Computed values

We ran r²SCAN on nitrogen incorporated on the selenium sublattice complexed with tantalum incorporated on the tungsten sublattice in 2H-Se<sub>2</sub>W (2H polytype, at the measured lattice, charge -1, Cs symmetry) and found that its ⟨d(N–W)⟩ over 2 W neighbors of the defect N is 2.004 angstrom and its total magnetic moment (spin contribution) is 1 μB.